Calculated properties

Task: estimate the HSE12s result for LiLa<sub>2</sub>AuO<sub>2</sub>S<sub>2</sub> in P-4m2.
Answer: theoretical smallest direct gap 2.496 eV and hole mass (harmonic mean over directions) 0.681 m_e

Q: What does DFT (LDA) give for BaCaMg4P4 in Cmmm?
A: The theoretical smallest direct gap is 1.031 eV.

Task: estimate the DFT-r2SCAN result for wurtzite LiBr in P63mc.
Answer: theoretical smallest direct gap 5.558 eV
Experimentally, LiBr (NaCl structure, Fm-3m) has a band gap of 7.6 eV.

Task: estimate the DFT-PBEsol result for Mg<sub>2</sub>YSbO<sub>6</sub> in R3 (+3.6% shear strain between [0001] and [1-100]).
Answer: theoretical smallest direct gap 3.571 eV

Task: estimate the HSEsol result for RuIn3 in P42/mnm.
Answer: theoretical smallest direct gap 1.078 eV

Task: estimate the DFT-HSE06 result for Sc<sub>2</sub>O<sub>3</sub> (scandia) in Pbca (+1.2% biaxial strain in the (100) plane).
Answer: theoretical smallest direct gap 5.797 eV, energy relative to the unstrained cell 3.267 meV/atom and mean in-plane stress, positive in tension 3.760 GPa
As measured, unstrained Sc2O3 (cubic, Ia-3) has a band gap of 6.0 eV.

Q: What does evGW0@r2SCAN give for Na<sub>4</sub>CdAs<sub>2</sub> in R-3m (-1.2% biaxial strain in the (0001) plane)?
A: The theoretical smallest direct gap is 1.550 eV.

Task: estimate the DFT-HSE06 result for AgHF<sub>2</sub> (silver bifluoride) in P6<sub>3</sub>/mmc (+2.4% biaxial strain in the (0001) plane, other dimensions held).
Answer: theoretical smallest direct gap 3.812 eV, hole mass (harmonic mean over directions) 5.044 m_e, energy relative to the unstrained cell 3.619 meV/atom and mean in-plane stress, positive in tension 1.552 GPa

Q: What does v2-sregTM give for Ca<sub>3</sub>Ir<sub>2</sub>O<sub>6</sub> in R-3c?
A: The theoretical smallest direct gap is 1.310 eV.

Q: What does sX-LDA give for Ag<sub>3</sub>AuC<sub>4</sub>N<sub>4</sub>S<sub>4</sub> in P1?
A: The theoretical smallest direct gap is 3.539 eV.

Q: What does SCAN+rVV10 give for Li2SnGeO4 in Cm?
A: The theoretical smallest direct gap is 3.178 eV.

Task: estimate the DFT-HSE06 result for SnPb<sub>2</sub>TeO<sub>4</sub>Br<sub>2</sub> in Amm2 (-2.4% biaxial strain in the (100) plane).
Answer: theoretical smallest direct gap 2.447 eV, hole mass (harmonic mean over directions) 0.992 m_e, energy relative to the unstrained cell 7.236 meV/atom and mean in-plane stress, positive in tension -2.492 GPa